First-principles data

| Compound | Case | Functional | Remark | Result |
|---|---|---|---|---|
| unpassivated W(110) surface | reaction Cu(acac)2 → Cu(acac)* + acac* (dissociative adsorption), 1.13 nm² cell | r²SCAN+rVV10 | other bonds change too | zero-point vibrational energy (ZPVE) correction to the reaction energy of the product relative to the separated reactants -0.12 eV |
| (110) surface of silicon with one F atop every top-layer Si atom | etch step Br(g) → Br (on its neighbour Si), with the surface's Si-Si parted (the first reaction of Br• near the Si-Si chain bond of (*Si)(*SiF)2SiF), 1.25 nm² cell | r²SCAN+rVV10 | without the halogen atom's spin-orbit coupling | zero-point vibrational energy correction to the reaction energy, separated reactants to product 0.01 eV |
| amorphous SiO2 with a surface OH concentration of 4.1 × 10¹⁴ cm⁻² | etch step (*O)SiF3 + HF(g) + NH3(g) → *OH + NH3(g) + SiF4(g) (HF breaking the last Si-O back bond, with NH3 as the proton's relay; once the site has reacted with 2 HF), at a site where one Si atom starts bonded to F at 1.57, F at 1.57, F at 1.57, O at 1.59 Å, 1.45 nm² cell | r²SCAN+rVV10 | a structure isn't fully relaxed; one patch of a glass that a learned potential made; one site of one small amorphous model; the surface is metastable, as it has a lower form | ZPE correction to the reaction energy (separated reactants → separated products) 0.06 eV |